According to scalar-relativistic MP2, an isolated Si⁰–Ga⁰ atom pair (lowest electronic state found, relative to the separate atoms) (remark: not checked against measurements) has an interaction energy (0.2 Å apart) of 8280.1 eV, an interaction energy (0.25 Å apart) of 5188.8 eV, an interaction energy (0.3 Å apart) of 3391.5 eV, an interaction energy (0.35 Å apart) of 2286.8 eV, an interaction energy (0.4 Å apart) of 1592.1 eV and an interaction energy (0.45 Å apart) of 1147.6 eV.

At the rev-vdW-DF2 level, solid Co2(CO)8 (molecular crystal, space group P21/m, 4 formula units per primitive cell) shows a mean Co-C bond length of 1.853 Å, a mean bridged Co-Co distance of 2.545 Å, a shortest intermolecular O-C contact of 2.97 Å, a shortest intermolecular O-O contact of 2.97 Å, a shortest intermolecular C-C contact of 3.75 Å and a shortest intermolecular Co-O contact of 3.69 Å.